Simulation summary

r²SCAN gives MnCoGa(110) surface (I4mm) (terminated by MnCoGa over MnCoGa) an outward shift δz of outer Mn atoms with respect to mid-slab of 0.05 Å, an outward shift δz of outer Co atoms with respect to mid-slab of -0.14 Å and an outward shift δz of outer Ga atoms with respect to mid-slab of 0.15 Å.

r2SCAN+U gives the (100) surface of YCrWO6 (Pna21) (ending in half a plane of O over half a plane of O, WO, Cr, O, Y, 2 O, 2 O, Y, O, Cr, WO, 2 O, 2 O and WO) an outward shift δz of outer O atoms with respect to mid-slab of 0.10 Å.

r²SCAN gives γ-MoNi3(100) surface (terminated by MoNi3 over MoNi3) an outward shift δz of outer Mo atoms with respect to mid-slab of -0.10 Å and an outward shift δz of outer Ni atoms with respect to mid-slab of -0.04 Å.

r²SCAN gives Mg3TaRh4(011) surface (Pmmm) (terminated by half a layer of MgRh over MgRh and TaRh) an outward shift δz of outer Mg atoms with respect to mid-slab of -0.17 Å and an outward shift δz of outer Rh atoms with respect to mid-slab of -0.23 Å.

r²SCAN gives La2AgP2O(010) surface (C2/m) (terminated by La2AgP2O over La2AgP2O) an outward shift δz of outer O atoms with respect to mid-slab of -0.10 Å and an outward shift δz of outer Ag atoms with respect to mid-slab of 0.74 Å.

r²SCAN gives Ba4RhO6(11-20) surface (R-3c) (terminated by 2 Ba over 2 O) an outward shift δz of outer Ba atoms with respect to mid-slab of -0.19 Å.

r²SCAN predicts that FeB-type YNi(101) surface (terminated by Y over Y and Ni) has an outward shift δz of outer Y atoms with respect to mid-slab of -0.23 Å.

r2SCAN+rVV10 predicts that the (101) surface of Ba2As (I4/mmm) (ending in half a plane of Ba over As) has an outward shift δz of outer Ba atoms with respect to mid-slab of 0.83 Å.

r2SCAN+U gives MnTi4(PO4)6(0001) surface (R-3) (terminated by Ti over 3 O) an outward shift δz of outer Ti atoms with respect to mid-slab of -0.62 Å.

r²SCAN gives the (101) surface of ThPS (P4/nmm) (ending in S over P) an outward shift δz of outer S atoms with respect to mid-slab of -0.08 Å.

r²SCAN predicts that half-Heusler LiAlSi(110) surface (terminated by LiAlSi over LiAlSi) has an outward shift δz of outer Li atoms with respect to mid-slab of 0.34 Å, an outward shift δz of outer Al atoms with respect to mid-slab of -0.45 Å and an outward shift δz of outer Si atoms with respect to mid-slab of 0.07 Å.

r²SCAN gives Y2Co17(10-11) surface (R-3m) (terminated by half a layer of Co over YCo2) an outward shift δz of outer Co atoms with respect to mid-slab of -0.09 Å.

r²SCAN gives Zr3InN(010) surface (Cmcm) (terminated by half a layer of In over 2 Zr) an outward shift δz of outer In atoms with respect to mid-slab of 0.05 Å.

r²SCAN predicts that Hf2ZrC3(10-10) surface (P-3m1) (terminated by half a layer of ZrC over HfC) has an outward shift δz of outer C atoms with respect to mid-slab of -0.20 Å and an outward shift δz of outer Zr atoms with respect to mid-slab of -0.12 Å.

r²SCAN gives the (001) surface of TbO(OH) (P21/m) (ending in O over H) an outward shift δz of outer O atoms with respect to mid-slab of 0.02 Å.

r2SCAN+U gives KNiPO4·H2O(110) surface (Pmn21) (terminated by H (out of KH) over O, H, O, K (out of KH) and Ni) an outward shift δz of outer H atoms with respect to mid-slab of 0.63 Å.

r²SCAN gives IrSiSe(100) surface (P21/c) (terminated by Se over Ir) an outward shift δz of outer Se atoms with respect to mid-slab of 0.08 Å.

r²SCAN gives Si2BP(101) surface (I-42d) (terminated by half a layer of Si over P) an outward shift δz of outer Si atoms with respect to mid-slab of -0.67 Å.

r²SCAN predicts that the (111) surface of Ni2TiSn (Fm-3m) (ending in half a plane of Sn over Ni) has an outward shift δz of outer Sn atoms with respect to mid-slab of -0.10 Å.

r²SCAN predicts that SrV2O6(001) surface (Pnma) (terminated by O over O and VO) has an outward shift δz of outer O atoms with respect to mid-slab of -0.15 Å.

r²SCAN gives CaLa2O4(101) surface (Pnma) (terminated by LaO over Ca) an outward shift δz of outer O atoms with respect to mid-slab of -1.09 Å and an outward shift δz of outer La atoms with respect to mid-slab of 0.11 Å.

r²SCAN gives V5Ge3(10-10) surface (P63/mcm) (terminated by Ge over V) an outward shift δz of outer Ge atoms with respect to mid-slab of 0.07 Å.

r²SCAN predicts that cubic Sc2O3(111) surface (Ia-3) (terminated by 3 O over 3 O and 3 O) has an outward shift δz of outer O atoms with respect to mid-slab of -0.05 Å.

r²SCAN gives the (001) surface of WMo3 (P4/mmm) (ending in half a plane of Mo over Mo and W) an outward shift δz of outer Mo atoms with respect to mid-slab of -0.28 Å.